Simulation summary

Calculations on antiperovskite InTi3N (uniaxial strain ε = +1.5% along [001]) with HSE06 hybrid DFT yield an E_strained − E_unstrained of -8.977 meV atom⁻¹ and a uniaxial stress (+ tensile, − compressive) of -3.731 GPa. Calculations on chalcopyrite LiInS2 (I-42d) with TASK yield a m_e* of 0.47 m₀. With r2SCAN meta-GGA, we obtain for IrFeSi8 (Cmmm, #65) a volume of 15.0 Å^3/atom. Calculations on TlMoOCl4 (C2, #5) with M05-2X yield a calculated band gap E_g of 4.67 eV. Calculations on AgLi3Sr3BaAs4 (Cm, #8) with PET-MAD-S 1.6 (machine-learned potential) yield an aggregate shear-wave velocity V_S of 2.690 km s⁻¹ and an elastic-constant Debye temperature T_D of 302.8 K. Calculations on LaZn2Ga3 (P6/mmm) with LAK yield a volume of 19.8 Å^3/atom. Calculations on Mg3Hf2TiZr3Pd3 (Cmm2) with PET-OMat-S (machine-learned potential) yield a volume of 19.8 Å^3/atom. With r2SCAN+D3(BJ), we obtain for PtSeSO8 (Cm, #8) a volume of 13.6 Å^3/atom. Calculations on AlPd2Zr (Fm-3m, #225) (in the ZrPd2In lattice) with DFT (PBEsol) yield a lowest q = 0 optical phonon frequency ν_opt (minus sign if imaginary) of 40.31 1/cm. Calculations on Ti2TaAl3 (Pmmm) with DFT (PBEsol) yield an electronic DOS in a window of about ±0.2 eV centered on the Fermi energy of 0.647 states/eV per atom, a Hill shear modulus of 76.48 GPa, a VRH-averaged elastic modulus E of 192.9 GPa, a polarization-averaged intraband plasma energy of 4.481 eV, an orientation-averaged ρλ product of 11.58 10⁻¹⁶ Ω m² and a ν_VRH of 0.261. Calculations on Zn4Cd4S5Se3 (R3m, #160) with DFT (PBEsol) yield an elastic-constant Debye temperature T_D of 244.4 K. Calculations on Sn2BaO3 (C2/c, #15) with r2SCAN meta-GGA yield a cell length a of 5.691 Å, a cell length b of 10.82 Å, a unit-cell edge length c of 8.150 Å, a density of 5.595 g cm⁻³, an average nearest-neighbour interatomic distance of 2.163 Å and an angle between the a and c axes of the conventional cell of 90.75 deg.